* a (110) superlattice of rock-salt MgO and BeO, 2 and 1 cation planes in turn, stress-free, space group P21/m, pseudocubic axes a ≤ b: LDA (remark: the same calculation in PBEsol on the r2SCAN+rVV10 structure missed its lab check) high-frequency dielectric constant along a 3.10, bb component of the electronic dielectric tensor 3.10, high-frequency dielectric constant along c 3.11
* rutile TiO2–HfO2 with (110) superlattice ordering, space group Pm, stress-free 1/3 cation-layer sequence, a ≤ b along the ideal rutile cell axes: LDA (remark: the same calculation in PBEsol on the r2SCAN+rVV10 structure missed its lab check) high-frequency dielectric constant along a 4.97, bb component of the electronic dielectric tensor 4.97, high-frequency dielectric constant along c 5.64
* TiO2 in the rutile structure with O partially replaced by N and F (1 and 1, respectively, in 8 formula units), space group Cm, lowest-energy configuration sampled, fully relaxed at zero pressure, a ≤ b in the parent rutile frame: LDA (remark: the same calculation in PBEsol on the r2SCAN+rVV10 structure missed its lab check) high-frequency dielectric constant along a 7.22, bb component of the electronic dielectric tensor 7.22, high-frequency dielectric constant along c 8.32
* rutile TiO2 with 1 Mg for Ti and 1 O vacancy in 8 formula units, lowest arrangement found, (110) film clamped to the lattice of IrO2, space group Cm, the ideal rutile cell's axes a ≤ b: PBEsol on r2SCAN+rVV10 geometries (remark: this method missed its lab check; for one orientation of the dopants) high-frequency dielectric constant along a 6.26, bb component of the electronic dielectric tensor 6.26, high-frequency dielectric constant along c 6.60
* TiO2 in the rutile structure with Ti partially replaced by Al and Ta (1 and 1, respectively, in 8 formula units), pseudomorphic (110) film on SnO2, lowest-energy arrangement identified, monoclinic Cm, parent rutile axes, a ≤ b: r2SCAN+rVV10 (remark: not checked against measurements; functionals give different space groups; for one orientation of the dopants; from finite fields, so perhaps 2-3% low) high-frequency dielectric constant along a 5.53, bb component of the electronic dielectric tensor 5.53, high-frequency dielectric constant along c 5.97
* TiO2 (rutile), (110) film clamped to the lattice of WO2, space group Imma, the ideal rutile cell's axes a ≤ b: LDA (remark: the same calculation in PBEsol on the r2SCAN+rVV10 structure missed its lab check) high-frequency dielectric constant along a 6.36, bb component of the electronic dielectric tensor 6.36, high-frequency dielectric constant along c 8.15
* RP-type layered perovskite Sr2TiO4, (001) film clamped to the lattice of SrRuO3, space group I4/mmm, the ideal Ruddlesden-Popper cell's axes a ≤ b: LDA (remark: the same calculation in PBEsol on the r2SCAN+rVV10 structure missed its lab check) high-frequency dielectric constant along a 5.12, bb component of the electronic dielectric tensor 5.12, high-frequency dielectric constant along c 4.86
* TiO2 (rutile), I-4 phase, (001) film at 50% of the coherency strain on MoO2, ideal rutile frame with a ≤ b: PBEsol on r2SCAN+rVV10 geometries (remark: this method missed its lab check) high-frequency dielectric constant along a 6.62, bb component of the electronic dielectric tensor 6.62, high-frequency dielectric constant along c 8.51
* NaTaO3 (perovskite), P21/m phase, (001) film, biaxial strain of +1%, a ≤ b in pseudocubic notation: PBEsol on r2SCAN+rVV10 geometries (remark: this method missed its lab check) high-frequency dielectric constant along a 5.30, bb component of the electronic dielectric tensor 5.29, high-frequency dielectric constant along c 5.25
* superlattice of alternating (111) layers of perovskite SrTiO3 and CaZrO3, 1 and 1 cation planes in turn, stress-free, space group Pc, pseudocubic axes a ≤ b ≤ c: PBEsol (remark: the same calculation in PBEsol on the r2SCAN+rVV10 structure missed its lab check) high-frequency dielectric constant along a 5.36, bb component of the electronic dielectric tensor 5.38, high-frequency dielectric constant along c 5.38
* perovskite CaTiO3 with 4 Zr for Ti in 8 formula units, one quasi-random cell, stress-free, space group P1, pseudocubic axes a ≤ b ≤ c: LDA (remark: the same calculation in PBEsol on the r2SCAN+rVV10 structure missed its lab check) high-frequency dielectric constant along a 5.20, bb component of the electronic dielectric tensor 5.26, high-frequency dielectric constant along c 5.25
* a (001) superlattice of anatase TiO2 and GeO2, 3 and 1 cation planes in turn, stress-free, space group P-4m2, the ideal anatase cell's axes a ≤ b: PBEsol on r2SCAN+rVV10 geometries (remark: this method missed its lab check) high-frequency dielectric constant along a 6.09, bb component of the electronic dielectric tensor 6.09, high-frequency dielectric constant along c 5.79
* RP-type layered perovskite Sr3Hf2O7, fully relaxed, space group Cmc2_1, axes of the ideal Ruddlesden-Popper cell with a ≤ b: PBEsol on r2SCAN+rVV10 geometries (remark: this method missed its lab check) high-frequency dielectric constant along a 4.22, bb component of the electronic dielectric tensor 4.22, high-frequency dielectric constant along c 4.20
* Zr-alloyed SrTiO3 perovskite with 7 Zr on the Ti sublattice per 8 formula units, one special quasirandom structure relaxed to zero stress, space group P-1, pseudocubic a ≤ b ≤ c: LDA (remark: the same calculation in PBEsol on the r2SCAN+rVV10 structure missed its lab check) high-frequency dielectric constant along a 4.82, bb component of the electronic dielectric tensor 4.84, high-frequency dielectric constant along c 4.86
* NdAlO3 (perovskite), SG Pnma, σ_ij = 0, pseudocubic a ≤ b ≤ c: PBEsol (remark: the same calculation in PBEsol on the r2SCAN+rVV10 structure missed its lab check; functionals give different space groups) high-frequency dielectric constant along a 4.47, bb component of the electronic dielectric tensor 4.64, high-frequency dielectric constant along c 4.64
* TiO2 in the rutile structure with Sc on 1 of the Ti sites and H on 1 of the interstitial sites in 16 formula units, space group P1, lowest-energy configuration sampled, fully relaxed at zero pressure, a ≤ b in the parent rutile frame: PBEsol (remark: the same calculation in PBEsol on the r2SCAN+rVV10 structure missed its lab check; the rutile cell can't hold a distortion that may lower it) high-frequency dielectric constant along a 6.85, bb component of the electronic dielectric tensor 6.90, high-frequency dielectric constant along c 8.14